First-principles data

With r2SCAN+D3(BJ), we obtain for an atomically thin sheet of monoclinic AsP5 (Cm) (thickness of 3 layers) (remark: doubtful) an electron affinity χ of 4.48 eV.
Calculations on In on the Al site in tetragonal Al2Sc9Zr (P4/mmm) (site fraction 1/4) with r²SCAN yield a substitution energy of -0.36 eV.